{"compound": "Sc5AlN6", "space_group": "P31m", "method": "DFT (PBE)", "directionally averaged hole effective mass (harmonic mean) [m0]": 0.385}
{"compound": "27R-SiC", "space_group": "R3m", "system": "-0.5% biaxial strain in the (0001) plane", "method": "DFT (PBEsol)", "directionally averaged hole effective mass (harmonic mean) [m0]": 0.723, "total energy per atom referenced to zero strain [meV atom⁻¹]": 1.000, "average in-plane stress (tensile positive) [GPa]": -3.050, "experiment": "unstrained SiC (6H, P63mc): hole mass 1 m_e"}
{"compound": "tetragonal ordered Al0.5In0.5N", "space_group": "P4/mmm", "system": "with the lattice vectors of ScInN2", "method": "SCAN", "remark": "doubtful", "directionally averaged hole effective mass (harmonic mean) [m0]": 0.447}
{"compound": "cubic ordered ZnTe0.75S0.25", "space_group": "P-43m", "system": "ε_biax = -0.8% in the (001) plane", "method": "rSCAN", "directionally averaged hole effective mass (harmonic mean) [m0]": 0.253}
{"compound": "monoclinic GeZrO4", "space_group": "P21/m", "system": "-1% strain applied along the [010] axis", "method": "DFT (PBEsol)", "directionally averaged hole effective mass (harmonic mean) [m0]": 2.474}
{"compound": "tetragonal ordered AgInI0.5Cl0.5Br", "space_group": "P4mm", "method": "DFT (PBEsol)", "directionally averaged hole effective mass (harmonic mean) [m0]": 0.781, "elastic stiffness c11 [GPa]": 34.81, "elastic stiffness c12 [GPa]": 17.08, "elastic stiffness c13 [GPa]": 8.58, "elastic stiffness c33 [GPa]": 13.08}
{"compound": "trigonal AlGaInP3", "space_group": "P3m1", "method": "PBE+D3", "directionally averaged hole effective mass (harmonic mean) [m0]": 0.295}
{"compound": "orthorhombic CaSrAsI", "space_group": "Pmm2", "system": "ε_biax = +0.5% in the (001) plane", "method": "DFT (PBEsol)", "directionally averaged hole effective mass (harmonic mean) [m0]": 0.837, "total energy per atom referenced to zero strain [meV atom⁻¹]": 0.081, "average in-plane stress (tensile positive) [GPa]": 0.069}